| Formula | Space group | System | Functional | Remark | Result |
|---|---|---|---|---|---|
| O4SiSn | P-42_1m | neutral Si monovacancy (VSi), 24-atom simulation cell | PBE | - | net spin magnetisation per cell 4 μ_B; max. atomic spin moment ms 0.527 μ_B |
| 2H-Se2W | P6_3/mmc | neutral W monovacancy (VW), 24-atom simulation cell | PBE+D3(BJ) | doubtful: the moment doesn't fit the electron count, so bands are partly filled on this k-mesh | net spin magnetisation per cell 0.751 μ_B; max. atomic spin moment ms 0.106 μ_B |
| Mg2Si | Fm-3m | neutral Mg monovacancy (VMg), 24-atom simulation cell | SCAN | - | net spin magnetisation per cell 0.000 μ_B; max. atomic spin moment ms 0.000 μ_B |
| LiScCoH5 | P4/nmm | Hf substituting for Sc, 1 in 4 | LDA | doubtful | net spin magnetisation per cell 0.001 μ_B; max. atomic spin moment ms 0.000 μ_B |
| Ge3N8Si3 | Pm | Al replacing Ge (AlGe) (site 2 of 3), substituted fraction x = 1/6 | vdW-DF | doubtful: the moment doesn't fit the electron count, so bands are partly filled on this k-mesh | net spin magnetisation per cell 0.743 μ_B; max. atomic spin moment ms 0.220 μ_B |
| AlF4Tl | I4/mcm | Si replacing Al (SiAl), substituted fraction x = 1/4 | RPBE | doubtful | net spin magnetisation per cell 0.287 μ_B; max. atomic spin moment ms 0.062 μ_B |
| Ba2ClCuO2 | R-3m | neutral Cu monovacancy (VCu), 24-atom simulation cell | PBEsol | - | net spin magnetisation per cell 1 μ_B; max. atomic spin moment ms 0.155 μ_B |
| O2Si | Fddd | neutral Si monovacancy (VSi), 36-atom simulation cell | PBE | - | net spin magnetisation per cell 4 μ_B; max. atomic spin moment ms 0.583 μ_B |
| AlInP2 | R3m | neutral Al monovacancy (VAl) (site 3 of 4), 48-atom simulation cell | PBE+D3(BJ) | doubtful: the moment doesn't fit the electron count, so bands are partly filled on this k-mesh | net spin magnetisation per cell 2.209 μ_B; max. atomic spin moment ms 0.251 μ_B |
| GeSi2O6 | C2 | N substituting for O (site 2 of 3), 4.17% N | PBE | - | net spin magnetisation per cell 1 μ_B; max. atomic spin moment ms 0.541 μ_B |
| SSeSn | P3m1 | P replacing Se (PSe) (site 1 of 5), 6.67% P-doped | SCAN | doubtful: the moment doesn't fit the electron count, so bands are partly filled on this k-mesh | net spin magnetisation per cell 0.753 μ_B; max. atomic spin moment ms 0.116 μ_B |
| BInPSb | R3m | neutral P monovacancy (VP), 28-atom simulation cell | PW91 | - | net spin magnetisation per cell 1 μ_B; max. atomic spin moment ms 0.461 μ_B |
| AlBi2GaO6 | R3 | Ti replacing Bi (TiBi) (site 1 of 2), substituted fraction x = 1/8 | LDA | - | net spin magnetisation per cell 1 μ_B; max. atomic spin moment ms 0.648 μ_B |
| BaSrHfTiO6 | F-43m | neutral Ba vacancy, 40-atom cell | PBE | doubtful: the moment doesn't fit the electron count, so bands are partly filled on this k-mesh | net spin magnetisation per cell 0.540 μ_B; max. atomic spin moment ms 0.025 μ_B |
| LaIn2N3 | P-3m1 | neutral N interstitial, 24-atom cell | HSEsol | doubtful | net spin magnetisation per cell 0.500 μ_B; max. atomic spin moment ms 0.103 μ_B |
| rock-salt MgO | - | Bi replacing Mg (BiMg), substituted fraction x = 1/16 | PW91 | doubtful: the moment doesn't fit the electron count, so bands are partly filled on this k-mesh | net spin magnetisation per cell 0.597 μ_B; max. atomic spin moment ms 0.119 μ_B |
| hexagonal Li3P | - | S replacing P (SP), substituted fraction x = 1/6 | r2SCAN | doubtful: the moment doesn't fit the electron count, so bands are partly filled on this k-mesh | net spin magnetisation per cell 0.849 μ_B; max. atomic spin moment ms 0.011 μ_B |
| Mo4SSe7 | - | neutral Mo monovacancy (VMo) (next to 6 Se) in a sheet, 36-atom simulation cell | HSE06 | doubtful | net spin magnetisation per cell 2 μ_B |
| AlSe4V | I-4 | neutral Al-on-vanadium antisite defect (Al(V)), 30-atom supercell at +1.2% (001) epitaxial strain | PBEsol | doubtful: the moment doesn't fit the electron count, so bands are partly filled on this k-mesh | net spin magnetisation per cell 1.645 μ_B; max. atomic spin moment ms 0.149 μ_B |
| O8ScTa2Y | P2 | neutral Ta monovacancy (VTa) (site 1 of 2), 24-atom simulation cell | r2SCAN | - | net spin magnetisation per cell 5 μ_B |
| MgZn4O5 | Cm | neutral Zn vacancy (site 3 of 4), 30-atom cell | LDA | - | net spin magnetisation per cell 2 μ_B; max. atomic spin moment ms 0.312 μ_B |
| MgO2Zn | P3m1 | Li replacing Mg (LiMg), substituted fraction x = 1/9 | PBE | doubtful: the moment doesn't fit the electron count, so bands are partly filled on this k-mesh | net spin magnetisation per cell 0.657 μ_B; max. atomic spin moment ms 0.074 μ_B |
| Mg3MnO4 | Pm-3m | neutral H interstitial (H(i)), 32-atom simulation cell | PBEsol | - | net spin magnetisation per cell 1 μ_B; max. atomic spin moment ms 4.236 μ_B |
| InN2Sc | C2/m | neutral Sc monovacancy (VSc), 32-atom simulation cell | r2SCAN+rVV10 | doubtful | net spin magnetisation per cell 2.958 μ_B; max. atomic spin moment ms 0.316 μ_B |
| KLaO6Ti2 | P4/mmm | neutral K monovacancy (VK), 40-atom simulation cell | LDA | doubtful | net spin magnetisation per cell 0.199 μ_B; max. atomic spin moment ms 0.017 μ_B |
| HfS3SeSn | P3m1 | Nb replacing Hf (NbHf), substituted fraction x = 1/4 | PBE+D3(BJ) | doubtful | net spin magnetisation per cell 0.465 μ_B; max. atomic spin moment ms 0.269 μ_B |
| GaNaO6Si2 clinopyroxene | - | Sb replacing Si (SbSi), 12.5% Sb-doped | PBE | - | net spin magnetisation per cell 1 μ_B; max. atomic spin moment ms 0.222 μ_B |
| cubic SrTiO3 | Pm-3m | V substituting for Ti, 25% V | TPSS | - | net spin magnetisation per cell 1 μ_B; max. atomic spin moment ms 0.697 μ_B |
| InGaSe2 | P-3m1 | neutral H interstitial, 32-atom cell | rev-vdW-DF2 | doubtful | net spin magnetisation per cell 0.313 μ_B; max. atomic spin moment ms 0.046 μ_B |
| LiCH3S3 | Pna2_1 | neutral H monovacancy (VH) (site 3 of 3), 64-atom simulation cell | PBE+D3(BJ) | - | net spin magnetisation per cell 1 μ_B; max. atomic spin moment ms 0.215 μ_B |
| O6Si2Ti | C2 | N replacing O (NO) (site 3 of 3), substituted fraction x = 1/24 | r2SCAN | - | net spin magnetisation per cell 1 μ_B; max. atomic spin moment ms 0.546 μ_B |
| CHf | P6_3mc | N replacing C (NC) (site 2 of 2), substituted fraction x = 1/16 | PBE | doubtful | net spin magnetisation per cell 0.267 μ_B; max. atomic spin moment ms 0.012 μ_B |